Calculations on a Li interstitial adjacent to a N atom occupying an O lattice site in quartz (silicon dioxide) (space group P3₂21, #154) (charge +1, spin 1/2, about C1 symmetry, nucleus: O with 2 Si at 1.59 to 1.62 Å, 2.71 Å from the atom with the most spin) with r2SCAN on HSE06 geometries (remark: in a test radical the isotropic part was over 25% off the all-electron value) yield a ¹⁷O A_iso of -5.92 MHz and a uniaxial hyperfine constant b of the oxygen-17 nucleus (A∥ = a + 2b) of -4.53 MHz.